Calculated properties

Within PBEsol, a neutral Zn antisite on the Cr site (Zn<sub>Cr</sub>) in Cr<sub>4</sub>AgZnS<sub>8</sub> [I-4m2, #119] (28-atom cell) is found to have a mean outward shift of the defect site's first shell of neighbours of 0.089 Å and a largest shift of a host atom of 0.138 Å. A neutral W antisite on the Ti site (W<sub>Ti</sub>) (site 1 of 2) in WTi<sub>3</sub>O<sub>8</sub> [P2/m, #10] (24-atom cell) was studied in r2SCAN, where its mean outward shift of the defect site's first shell of neighbours equals -0.010 Å. Within PBEsol, a neutral Co vacancy in HfCoPtIn [R3m] (32-atom cell) is found to have a mean outward shift of the defect site's first shell of neighbours of -0.012 Å and a largest shift of a host atom of 0.015 Å. Within r2SCAN, a neutral P vacancy (V<sub>P</sub>) (site 1 of 3) in Y<sub>2</sub>RuNi<sub>3</sub>P<sub>4</sub> [P-4m2, #115] (30-atom cell) is found to have a mean outward shift of the defect site's first shell of neighbours of 0.053 Å and a largest shift of a host atom of 0.154 Å. A neutral N vacancy (V<sub>N</sub>) (site 1 of 3) in In<sub>4</sub>N<sub>3</sub>P [Pm, #6] (32-atom cell) was studied in r2SCAN, where its mean outward shift of the defect site's first shell of neighbours equals -0.006 Å and its largest shift of a host atom equals 0.518 Å. Within r2SCAN, a neutral Zr antisite on the Pt site (Zr<sub>Pt</sub>) (next to 8 Mg and 4 Pt) in Mg<sub>2</sub>ZrPt<sub>3</sub> [P4/mmm, #123] (24-atom cell) is found to have a mean outward shift of the defect site's first shell of neighbours of 0.098 Å and a largest shift of a host atom of 0.148 Å. A neutral Al-on-Ga antisite in Pd4GaAl3 [R3] (32-atom cell) was studied in r2SCAN, where its mean outward shift of the defect site's first shell of neighbours equals -0.011 Å and its largest shift of a host atom equals 0.015 Å. Within r2SCAN, a neutral Cr-on-Mo antisite (next to 2 Cr, 8 Ir and 2 Mo) in Mo2CrIr5 [Amm2] (32-atom cell) is found to have a mean outward shift of the defect site's first shell of neighbours of -0.029 Å and a largest shift of a host atom of 0.038 Å. Within r2SCAN, a neutral C vacancy (V<sub>C</sub>) (next to 1 Al, 3 Nb and 2 Ti) in TiAlNb<sub>2</sub>C<sub>4</sub> [P-1, #2] (32-atom cell) is found to have a mean outward shift of the defect site's first shell of neighbours of 0.116 Å and a largest shift of a host atom of 0.154 Å. A neutral Cd vacancy (V<sub>Cd</sub>) (site 5 of 5) in Cd<sub>5</sub>ZnS<sub>6</sub> [Pm, #6] (24-atom cell) was studied in r2SCAN, where its mean outward shift of the defect site's first shell of neighbours equals -0.027 Å and its largest shift of a host atom equals 0.081 Å. Within r2SCAN, a neutral Ga antisite on the Sc site (Ga<sub>Sc</sub>) in ScHfCuGa [F-43m, #216] (32-atom cell) is found to have a mean outward shift of the defect site's first shell of neighbours of -0.040 Å and a largest shift of a host atom of 0.114 Å. Within r2SCAN, a neutral Ru vacancy (next to 2 Rh and 10 Ru) in Ru5Rh [R32] (24-atom cell) is found to have a mean outward shift of the defect site's first shell of neighbours of -0.021 Å and a largest shift of a host atom of 0.044 Å. A neutral Al vacancy (V<sub>Al</sub>) (site 1 of 3) in Ga<sub>4</sub>Al<sub>3</sub>As<sub>6</sub>Sb [Cm, #8] (56-atom cell) was studied in r2SCAN, where its mean outward shift of the defect site's first shell of neighbours equals -0.172 Å and its largest shift of a host atom equals 0.383 Å. A neutral Sc-on-Ru antisite in ScRuGa [P-62m] (27-atom cell) was studied in r2SCAN, where its mean outward shift of the defect site's first shell of neighbours equals 0.066 Å and its largest shift of a host atom equals 0.193 Å. A neutral S antisite on the Sb site (S<sub>Sb</sub>) in SbSBr [Pnma, #62] (24-atom cell) was studied in r2SCAN+D3(BJ), where its mean outward shift of the defect site's first shell of neighbours equals 0.032 Å and its largest shift of a host atom equals 0.295 Å. Within r2SCAN, a neutral Pd vacancy (V<sub>Pd</sub>) (site 1 of 5) in Pd<sub>12</sub>NiSn<sub>3</sub> [P4/mmm, #123] (32-atom cell) is found to have a mean outward shift of the defect site's first shell of neighbours of -0.075 Å and a largest shift of a host atom of 0.122 Å. Within r2SCAN, a neutral Pb vacancy (V<sub>Pb</sub>) (next to 3 S and 3 Te) in Pb<sub>4</sub>CdSTe<sub>4</sub> [P-1, #2] (30-atom cell) is found to have a mean outward shift of the defect site's first shell of neighbours of 0.145 Å and a largest shift of a host atom of 0.234 Å. Within r2SCAN, a neutral Si-on-Ge antisite (6-fold site) in HfGe3Si2N8 [C2/m] (28-atom cell) is found to have a mean outward shift of the defect site's first shell of neighbours of -0.070 Å and a largest shift of a host atom of 0.077 Å. A neutral Si vacancy (V<sub>Si</sub>) in Zr<sub>5</sub>TaSi<sub>4</sub> [P4/m, #83] (30-atom cell) was studied in r2SCAN, where its mean outward shift of the defect site's first shell of neighbours equals 0.003 Å and its largest shift of a host atom equals 0.066 Å. A neutral In vacancy (next to 12 Sr) in Sr7In3O2 [P2/m] (24-atom cell) was studied in r2SCAN, where its mean outward shift of the defect site's first shell of neighbours equals 0.067 Å and its largest shift of a host atom equals 0.163 Å. Within r2SCAN, a neutral Si vacancy (V<sub>Si</sub>) (site 7 of 11) in Ge<sub>5</sub>Si<sub>11</sub> [Cm, #8] (32-atom cell) is found to have a mean outward shift of the defect site's first shell of neighbours of -0.116 Å and a largest shift of a host atom of 0.320 Å. Within r2SCAN, a neutral Ta vacancy (V<sub>Ta</sub>) (site 1 of 2) in TaNbC<sub>2</sub> [P2/m, #10] (24-atom cell) is found to have a mean outward shift of the defect site's first shell of neighbours of 0.058 Å and a largest shift of a host atom of 0.106 Å. A neutral Cu antisite on the Sn site (Cu<sub>Sn</sub>) (site 2 of 3) in Ni<sub>3</sub>Au<sub>2</sub>CuSn<sub>6</sub> [P-3m1, #164] (36-atom cell) was studied in r2SCAN, where its mean outward shift of the defect site's first shell of neighbours equals -0.076 Å and its largest shift of a host atom equals 0.139 Å. A neutral Pt vacancy in TiTcPtAl [F-43m] (32-atom cell) was studied in r2SCAN, where its mean outward shift of the defect site's first shell of neighbours equals -0.076 Å and its largest shift of a host atom equals 0.100 Å. A neutral Mg antisite on the Sc site (Mg<sub>Sc</sub>) (next to 12 Fe, 1 Mg and 3 Sc) in MgSc<sub>3</sub>Fe<sub>8</sub> [R3m, #160] (36-atom cell) was studied in r2SCAN, where its mean outward shift of the defect site's first shell of neighbours equals 0.000 Å and its largest shift of a host atom equals 0.020 Å. A neutral C vacancy (Vac<sub>C</sub>) (site 1 of 2) in V<sub>8</sub>GaC<sub>4</sub> [P-1, #2] (26-atom cell) was studied in r2SCAN, where its mean outward shift of the defect site's first shell of neighbours equals -0.016 Å and its largest shift of a host atom equals 0.095 Å. Within r2SCAN, a neutral Cu antisite on the La site (Cu<sub>La</sub>) (20-fold site) in La<sub>3</sub>Ir<sub>7</sub>Cu<sub>2</sub> [C2/m, #12] (36-atom cell) is found to have a mean outward shift of the defect site's first shell of neighbours of -0.032 Å and a largest shift of a host atom of 0.238 Å. Within r2SCAN, a neutral Cl vacancy (V<sub>Cl</sub>) (next to 2 Cl) in Rb<sub>2</sub>AgCl<sub>7</sub> [C2/m, #12] (40-atom cell) is found to have a mean outward shift of the defect site's first shell of neighbours of -0.263 Å and a largest shift of a host atom of 0.415 Å. A neutral Si vacancy in TaSiTe [P4/nmm] (24-atom cell) was studied in r2SCAN+rVV10, where its mean outward shift of the defect site's first shell of neighbours equals -0.003 Å and its largest shift of a host atom equals 0.100 Å. Within r2SCAN, a neutral Mg antisite on the Pt site (Mg<sub>Pt</sub>) in Mg<sub>8</sub>Pt<sub>2</sub>Bi<sub>3</sub> [Cmmm, #65] (26-atom cell) is found to have a mean outward shift of the defect site's first shell of neighbours of 0.269 Å and a largest shift of a host atom of 0.540 Å. A neutral Au-on-La antisite in La2Pd3AuGa4 [P-4m2] (30-atom cell) was studied in r2SCAN, where its mean outward shift of the defect site's first shell of neighbours equals -0.004 Å and its largest shift of a host atom equals 0.237 Å. A neutral Si antisite on the C site (Si<sub>C</sub>) (site 2 of 3) in Si<sub>5</sub>C<sub>3</sub> [P3m1, #156] (32-atom cell) was studied in r2SCAN, where its mean outward shift of the defect site's first shell of neighbours equals 0.269 Å and its largest shift of a host atom equals 0.648 Å.